Simulation summary

HgBe2SSe2 in Cmc2_1, #36 was studied in GW (G0W0@r²SCAN), where its calculated band gap equals 3.17 eV.
AgAlS2 in P-4m2 (at 1 GPa) was studied in HSE, where its calculated band gap equals 2.74 eV. When AgAlS2 (chalcopyrite, I-42d) at ambient pressure is measured, the band gap is 3.13 eV.
Within AM05, CoAuO2 in R-3m, #166 is found to have a calculated band gap of 0.00 eV.
ScY2Ga2N5 in R3m (on the lattice of ScIn2Ga2N5) was studied in MN12-SX, where its calculated band gap equals 2.75 eV.
Mg2BaSeS2 in Immm, #71 was studied in HSE, where its calculated band gap equals 2.73 eV.
Within r²SCAN+D4, Ag4NaCl5 in I4/mmm, #139 (+0.75% [001] uniaxial strain) is found to have a calculated band gap of 1.68 eV.
Within DD-r²SCANH, TaTlSr2O6 in Fm-3m, #225 is found to have a calculated band gap of 5.28 eV.
Ba3Sc4O9 in R-3 was studied in HSE (remark: doubtful: the cell's symmetry or starting geometry may have kept it from a lower structure), where its calculated band gap equals 4.97 eV.
Within HSE12, GaAl2As3 in I-4m2 (+2.4% biaxial strain in the (110) plane) is found to have a calculated band gap of 2.08 eV.
GaAl3As2Sb2 in Cm was studied in GGA-PBEsol, where its calculated band gap equals 0.41 eV.
AlBN2 in Pm, #6 (P = 2.5 GPa) was studied in TASK, where its calculated band gap equals 2.43 eV.
BaMg2S3 in Immm was studied in DD-RSH-CAM, where its calculated band gap equals 3.39 eV.